Computed values

Calculations on BiTiBaNaO6 (F-43m, #216) (under 6 GPa pressure) with DFT (LDA) yield a volume of 12.4 Å³ per atom. Calculations on Bi2LaLiO7 (I-4m2, #119) with PET-MAD-S 1.6 (machine-learned potential) yield a volume of 15.0 Å³ per atom.